DFT results

| compound | space group | functional | result |
|---|---|---|---|
| Nb3AlC | Cmcm | r2SCAN | lightness (L*) 77; a* value 2; CIELAB b* 1; C* value in CIELAB color space 2 |
| SrPd3Be2 | P6/mmm | r2SCAN | 4d-projected electron count per Pd site in the occupied bands 9.3; DOS-weighted average of E − EF over occupied Pd 4d states -3.46 eV |
| MgSc2S3 | P-3m1 | r2SCAN | lightness (L*) 73; a* value -6; CIELAB b* 32; C* value in CIELAB color space 32 |
| Cs2LiAsBr6 | Fm-3m | r2SCAN + SOC | hole-band spin splitting 0.00 meV; valence-band spin-splitting strength αv 0.00 eV Å; conduction-electron spin splitting 0.00 meV; spin-splitting parameter α of the conduction band 0.00 eV Å |
| CsBaPO4 | Pnma | r2SCAN | E_f -2.85 eV/atom |
| LaTaRu | P4/nmm | r2SCAN | imaginary part of the interband dielectric function at 3 eV 20; imaginary part of the interband dielectric function at 5 eV 10 |
| ZrMo5 | C2/m | r2SCAN | bandwidth of hyperbolic dispersion 0.00 eV; avg. Im ε_inter for λ from 800 to 2500 nm 44 |
| MnRuO4 | I41md | r2SCAN+U | Pugh's ratio B/G 1.92; longitudinal acoustic velocity 7.51 km/s; S-wave velocity VS 4.16 km/s; vm 4.64 km/s; θ_Debye 639 K; minimum lattice thermal conductivity κ_min 1.9 W m⁻¹ K⁻¹ |
| ZrSnSe3S | Pmn2_1 | r2SCAN+rVV10 | Vzz(Zr) 5.56 ×10²¹ V/m²; electric field gradient asymmetry η at the zirconium nucleus 0.09; magnitude of CQ(Zr) 23.6 MHz; highest zero-field quadrupole resonance frequency of the Zr nuclei 7.08 MHz; Vzz(Sn) 6.66 ×10²¹ V/m²; electric field gradient asymmetry η at the tin nucleus 0.02 |
| Ca2Cu4AlSi3 | P-4m2 | r2SCAN | first-neighbor distance r(Cu–Si) 2.37 angstrom; first-neighbor distance r(Cu–Al) 2.45 angstrom; first-neighbor distance r(Ca–Si) 3.06 angstrom |
| BaPt6B2 | P6/mmm | r2SCAN | free-carrier plasma frequency 4.70 eV; root mean square (RMS) electron velocity on the Fermi surface 7.47 ×10⁵ m/s; product of electrical resistivity ρ and carrier mean free path λ 17.4 ×10⁻¹⁶ Ω m²; ħω_p,min 4.50 eV; largest principal plasma frequency 5.08 eV; resistivity × MFP along the best axis 15.3 ×10⁻¹⁶ Ω m² |
| Sr2Cu3O4Br2 | I4/mmm | r2SCAN shifted to the HSE06 gap | n(E ⊥ c) at 589 nm 2.22; index of refraction along c at a wavelength of 589 nm 1.78 |
| Ag3Zn4 | I4/mmm | r2SCAN | wavelength of the dip in reflectivity 420 nm; reflectivity at the dip wavelength 68 % |
| C7H7Br2N | P21/c | r2SCAN+rVV10 | n-type DOS effective mass 2.8 m₀; effective density of states in the conduction band at 300 K 1.2e+20 cm^-3; splitting between the lowest and second-lowest conduction bands 0.00 eV; valence-band hole effective mass 4.5 m₀; density of states effective mass of holes 6.7 m₀; VB effective density of states at 300 K 4.3e+20 cm^-3 |
| Co3Ge | Fm-3m | r2SCAN + SOC | spin-only saturation magnetization μ₀M_s 1.12 T |
| Pd2CuAl | P4/mmm | r2SCAN | bulk modulus B 176 GPa |
| YMg2Pd | Cmcm | r2SCAN | imaginary part of the interband dielectric function at 3 eV 4.6; imaginary part of the interband dielectric function at 5 eV 5.4 |
| YInSe2 | R-3m | r2SCAN+rVV10 | effective mass of electrons 0.73 m₀ |
| HeAs2O3 | Fd-3m | r2SCAN + SOC | hole-band spin splitting 0.00 meV; valence-band spin-splitting strength αv 0.00 eV Å; conduction-electron spin splitting 0.00 meV; spin-splitting parameter α of the conduction band 0.00 eV Å |
| ZrAg2Zn | F-43m | r2SCAN | mean atomic volume 17.5 Å^3/atom |
| Y3Zr2N4 | P-3m1 | r2SCAN+rVV10 | elastic stiffness constant C11 336 GPa; elastic stiffness constant C12 78.7 GPa; elastic stiffness constant C13 68.8 GPa; elastic stiffness constant C33 281 GPa; elastic stiffness constant C44 37.6 GPa; elastic stiffness constant C14 -9.3 GPa |
| YNi2In3 | Cmcm | r2SCAN | mean atomic volume 19.1 Å^3/atom |
| YSc2Pd9 | P4/mmm | r2SCAN | imaginary part of the interband dielectric function at 3 eV 15; imaginary part of the interband dielectric function at 5 eV 8.3 |
| LaPd2Sn2 | C2/m | r2SCAN | Vzz(La) -7.06 ×10²¹ V/m²; electric field gradient asymmetry η at the lanthanum nucleus 0.37; magnitude of CQ(La) 35.2 MHz; highest zero-field quadrupole resonance frequency of the La nuclei 7.43 MHz; Vzz(Pd) -2.88 ×10²¹ V/m²; electric field gradient asymmetry η at the palladium nucleus 0.67 |